{"formula": "24R-SiC", "sg": "R3m", "case": "Pd substituting for Si (site 6 of 8), 3.12% Pd", "xc": "PBEsol", "calculated E_LUMO − E_HOMO [eV]": 0.146}
{"formula": "roquesite (InCuS₂)", "case": "P_S defect, 1 in 16", "xc": "LDA", "calculated E_LUMO − E_HOMO [eV]": 0.000}
{"formula": "SnGe₁₅", "sg": "Amm2", "case": "neutral Vac_Ge defect (site 9 of 11), 32-atom cell", "xc": "HSE06", "calculated E_LUMO − E_HOMO [eV]": 0.000}
{"formula": "Sn7Ge9", "sg": "P3m1", "case": "neutral Sn vacancy (site 7 of 7), 48-atom cell", "xc": "vdW-DF3-opt1", "calculated E_LUMO − E_HOMO [eV]": 0.000}
{"formula": "In₁₁ZnAs₁₀Sb₂", "sg": "Fmm2", "xc": "BEEF-vdW", "calculated E_LUMO − E_HOMO [eV]": 0.000}
{"formula": "In₄P₂AsSb", "sg": "Amm2", "case": "Se_As defect (site 2 of 2), 1 in 4", "xc": "r2SCAN", "calculated E_LUMO − E_HOMO [eV]": 0.000}
{"formula": "Y₃La₅Sb₈", "sg": "R-3m", "case": "neutral Y_La defect (site 1 of 3), 32-atom cell", "xc": "HSE06", "calculated E_LUMO − E_HOMO [eV]": 0.000}
{"formula": "Hg₃CdTe₄", "sg": "I-42m", "case": "neutral Vac_Cd defect, 32-atom cell", "xc": "r2SCAN", "calculated E_LUMO − E_HOMO [eV]": 0.000, "calculated largest E_g near the Fermi energy [eV]": 0.224}